Simulation summary

formula  symmetry  case  functional  ³⁵Cl quadrupole coupling constant [MHz]  Voronoi spin population of the atom [electrons]
4H-SiC  P63mc  B on Si's site next to Cl on C's site, 4H polytype, charge -1, spin 1/2, on the hexagonal site of C and the quasi-cubic site of Si, about C1 symmetry, nucleus: Cl with 2 Si at 2.14 to 2.44 Å and 1 B at 2.31 Å, part of the defect, 2.44 Å from the atom with the most spin  DD-PBE0 on HSE06 geometries  -21.3  0.019